Task: estimate the r²SCAN result for the (110) surface of NiS (P42/m) (no spin).
Answer: γ_surf 0.97 J m-2

Task: estimate the r²SCAN+rVV10 result for the (20-3) surface plane of Bi2MgTe4 (bismuth magnesium telluride) (C2/m).
Answer: γ_surf 0.40 J m-2

Q: What does r²SCAN give for the (10-11) surface plane of Ta36SnSi17C18 (P-6m2)?
A: The γ_surf is 2.28 J m-2.

Q: What does r²SCAN give for the (100) surface plane of Yb4ZrN4 (ytterbium zirconium nitride) (P2/m)?
A: The γ_surf is 1.71 J m-2.

Q: What does r²SCAN give for the (110) surface plane of Sr5Si2N6 (C2/c)?
A: The γ_surf is 0.95 J m-2.

Task: estimate the r²SCAN result for the (111) surface of Ir2FeAl (Fm-3m).
Answer: γ_surf 2.70 J m-2

Q: What does r²SCAN give for the (010) surface plane of Al5Si18C20PN4 (Pm)?
A: The γ_surf is 3.12 J m-2.

Q: What does r²SCAN give for the (101) surface plane of BaPd2Si2 (barium palladium silicide) (P4/mmm)?
A: The γ_surf is 0.89 J m-2.

Q: What does r²SCAN+rVV10 give for the (11-2) surface plane of LiLu2CuSe4 (lithium lutetium copper selenide) (Pm)?
A: The γ_surf is 0.58 J m-2.

Task: estimate the r²SCAN+rVV10 result for the (221) surface plane of CsCl-type LaTl (Pm-3m).
Answer: γ_surf 0.99 J m-2

Task: estimate the PBEsol result for the (101) surface plane of ZrIrSi (zirconium iridium silicide) (Pnma).
Answer: γ_surf 2.33 J m-2

Q: What does r²SCAN+rVV10 give for the (103) surface plane of BaLa2CdSe5 (barium lanthanum cadmium selenide) (I4/mcm)?
A: The γ_surf is 0.69 J m-2.

Q: What does r²SCAN give for the (111) surface plane of TiWBC (Cmcm)?
A: The γ_surf is 2.38 J m-2.

Task: estimate the r²SCAN result for the (10-1) surface plane of La3Ti20N30 (lanthanum titanium nitride) (P2/m).
Answer: γ_surf 1.03 J m-2

Q: What does r²SCAN give for the (11-20) surface plane of Co-Al compound Co3Al4 (R-3m)?
A: The γ_surf is 1.98 J m-2.

Q: What does r²SCAN give for the (110) surface of NaCaOF (P4/mmm)?
A: The γ_surf is 0.64 J m-2.

Q: What does r²SCAN+rVV10 give for the (100) surface plane of LiMgMnIn12Ga2As16 (Fmm2)?
A: The γ_surf is 0.71 J m-2.

Task: estimate the r²SCAN+rVV10 result for the (112) surface plane of Er2NiRhSb2 (erbium nickel rhodium antimonide) (P-4m2) (no spin).
Answer: γ_surf 1.48 J m-2

Task: estimate the r²SCAN result for the (102) surface of Fe2Co (I4/mmm).
Answer: γ_surf 2.82 J m-2

Q: What does r²SCAN give for the (131) surface plane of Pd5Ge3 (palladium germanide) (C2/c)?
A: The γ_surf is 1.06 J m-2.

Task: estimate the r²SCAN+rVV10 result for the (10-10) surface plane of 2H-SiC.
Answer: γ_surf 2.83 J m-2
In the lab, SiC (phase not stated) shows a mean surface energy of 2.8 J/m² (ceramic).

Task: estimate the r²SCAN result for the (110) surface plane of ordered Zn2Ga0.5Al2.5S6 (P1).
Answer: γ_surf 0.56 J m-2

Q: What does r²SCAN+rVV10 give for the (131) surface of LiMgZn12AlGeF32 (P1)?
A: The γ_surf is 0.71 J m-2.

Task: estimate the r²SCAN result for the (11-20) surface of Zr2W3Re (P63/mmc).
Answer: γ_surf 3.15 J m-2

Task: estimate the r²SCAN result for the (11-3) surface plane of Sr2ZnWO6 (strontium zinc tungsten oxide) (P2_1/c).
Answer: γ_surf 1.09 J m-2

Q: What does r²SCAN give for the (11-21) surface of NaBe6Sc4Si12O36 (P6/m)?
A: The γ_surf is 1.34 J m-2.

Q: What does r²SCAN give for the (100) surface of Cu2SiO3 (Immm) (remark: perhaps lowered by a distortion)?
A: The γ_surf is 0.66 J m-2.

Task: estimate the r²SCAN result for the (210) surface of half-Heusler LiInSn (F-43m).
Answer: γ_surf 0.62 J m-2

Task: estimate the r²SCAN result for the (110) surface plane of Sc-Fe-Ru-Al compound Sc2FeRu2Al (Cmcm).
Answer: γ_surf 2.09 J m-2

Task: estimate the r²SCAN result for the (013) surface of NiIr2 (Immm) (no spin).
Answer: γ_surf 2.49 J m-2

Q: What does r²SCAN give for the (101) surface of SrCoGe3 (I4mm) (no spin)?
A: The γ_surf is 1.00 J m-2.

Task: estimate the r²SCAN result for the (001) surface plane of Ca-Ni-Au compound Ca4NiAu3 (Cm) (no spin).
Answer: γ_surf 0.58 J m-2